First-principles data

formula	space group	case	functional	theoretical bandgap [eV]
Hf$_2$CAs	P6$_3$/mmc	+2% biaxial strain in the (0001) plane	HISS	0.0
La$_2$Ni$_4$InSi$_3$	P$\bar{4}$m2	-3% uniaxial strain along [100]	PBEsol	0.0
Ca$_2$CrSbO$_6$	C2/m	-	HSE06	3.4
SnPbMg$_2$Se$_2$Te$_2$	P3m1	-3% biaxial strain in the (0001) plane	HSE06	1.3